DFT results

Crystal	Symmetry	System	Theory	Remark	Result	observed
V3W6Co3C2	No. 44	-	PBE	-	largest local magnetic moment (spin contribution) 0.000 μB	-
Cd2ZnCl6	No. 164	-	PBE+D3(BJ)	doubtful	hole effective mass (harmonic mean over directions) 1.706 m_e	-
Cd2SeTe	P3m1	-	PBE	doubtful: it includes the strain energy of another functional's geometry	structural energy difference relative to the R3m form 2.58 meV/atom	-
SrSbP	P4/nmm	+0.8% biaxial strain in the (001) plane	PBEsol	-	strain energy 1.419 meV/atom; average in-plane normal stress (+ tensile, − compressive) 1.008 GPa	-
ordered BaSi1.5Ge0.5	No. 21	-	PBE	-	DOS within ~0.4 eV of E_F 0.342 states/eV per atom	-
silicon	-	-	LDA	-	bulk modulus K 96 GPa	bulk modulus 100 GPa (single crystal, 298 K, from single-crystal elastic constants)
magnesium metasilicate	No. 155	-1.2% uniaxial strain along [1-100]	HSE06@PBE	-	theoretical band-gap energy 6.9 eV	unstrained MgSiO3 (enstatite, Pbca): band gap 8.8 eV (300 K, normal-incidence specular reflectance)
Hf2Nb3N5	No. 166	-	PBE	-	calculated density 10.47 g cm⁻³; avg. NN distance r_NN 2.229 Å; unit cell dimension a 3.166 Å; cell length c 38.68 Å; ⟨d_NN⟩ (Hf site, 6-fold coordination) 2.231 Å	-
CaZnO2	R3m	-	MACE-MPA-0+D3(BJ) (machine-learned potential)	-	Voigt–Reuss–Hill shear modulus 19.66 GPa; E_Hill 55.22 GPa; C11 135.6 GPa; C12 80.57 GPa; C13 67.13 GPa; C33 169.9 GPa	-
matlockite-type SrFBr	-	+5.4% shear strain between [001] and [110]	HSE06@PBE	-	theoretical direct band gap 6.328 eV	-
Ge2SbScTe5	No. 156	+2% uniaxial strain along [1-100]	HSE06	-	theoretical direct band gap 0.628 eV	-
MoIr	No. 166	-	PBEsol	-	elastic-constant Debye temperature T_D 442.7 K	-